Calculated properties

## HfMnCoRh (F-43m), -0.5% uniaxial strain along [001]
MACE-MPA-0 (machine-learned potential) results
ΔE vs. the undeformed cell: 0.106 meV per atom
uniaxial stress σ (positive in tension): -0.457 GPa

## tetragonal Ba3ZnAs2O (P4/mmm, #123)
PBEsol results
remark: doubtful: the gap is so narrow that the bands may be inverted
me*: 0.41 m₀

## Sc3Fe2Co6Ni (R-3m)
r²SCAN results
formation energy: -0.23 eV/atom

## tetragonal ordered CuSn0.5Si0.5P2 (I-4, #82)
PBEsol results
cell volume per atom: 19.0 A^3/atom

## cubic Cu7Cd (Fm-3m, #225), P = 10 GPa
OFR2 results
cell volume per atom: 11.7 A^3/atom

## monoclinic In4SeS4 (C2/m, #12)
PBEsol results
computed band gap: 0.00 eV

## MnRu5Si4 (P4/mmm)
mBEEF results
remark: not the ground state; doubtful: it includes the strain energy of another functional's geometry
formation energy: -0.62 eV/atom

## rhombohedral Zr5S8 (R-3m, #166)
GFN1-xTB (tight binding) results
remark: doubtful: it relaxed to a cell whose proportions differ from the given one's by over 8%; without LO-TO splitting
highest optical phonon frequency at Γ: 284 cm-1

## orthorhombic ordered Mg0.25Hg0.75Se0.5Te0.5 (Cmm2, #35)
PBEsol results
computed band gap: 0.00 eV

## rutile TaO2 (P4_2/mnm, #136), +2.25% strain along the [100] axis, no transverse cell relaxation
PBEsol results
DOS near EF (about ±0.2 eV): 0.398 states/eV per atom
ΔE vs. the undeformed cell: 6.422 meV per atom
uniaxial stress σ (positive in tension): 8.085 GPa

## orthorhombic ordered ZrFe4Si0.5Ge1.5 (Amm2, #38), FM spin arrangement
HSE06 results
DOS near EF (about ±0.4 eV): 0.372 states/eV per atom
spin polarization P close to the Fermi level: -34.60 %
largest local magnetic moment (spin contribution): 3.087 Bohr magnetons

## monoclinic ordered FeP0.25Sb0.625As0.125 (Cm, #8)
mBEEF results
net spin moment: 0.58 μ_B/atom

## trigonal Co3CuAl2 (P3m1, #156), P = 3 GPa
MACE-MPA-0 (machine-learned potential) results
cell volume per atom: 11.8 A^3/atom

## trigonal PtRhNi (P3m1, #156)
SevenNet-0 (machine-learned potential) results
remark: without LO-TO splitting
highest optical phonon frequency at Γ: 278 cm-1

## rhombohedral Sc2MnAlO6 (R3, #146)
PBEsol results
DOS near EF (about ±0.2 eV): 0.403 states/eV per atom
spin polarization P close to the Fermi level: 100 %
largest local magnetic moment (spin contribution): 3.556 Bohr magnetons

## tetragonal Cr2FeGaN (P4/mmm, #123), biaxial ε∥ = +2.4%, (001) plane
MACE-MPA-0 (machine-learned potential) results
cell volume per atom: 11.3 A^3/atom